monoclinic AlIn₂GaSe₂S₂ in Cm by TPSSh (remark: doubtful: it includes the strain energy of another functional's geometry) => mixing energy relative to In₃GaSe₂S₂ and Al₃GaSe₂S₂ in the Cm structure -6.636 meV atom⁻¹
monoclinic Al₂InGaSe₂S₂ in Cm by rev-vdW-DF2 (remark: doubtful: the cell and its end members may not have kept one structure) => mixing energy relative to In₃GaSe₂S₂ and Al₃GaSe₂S₂ in the Cm structure -6.198 meV atom⁻¹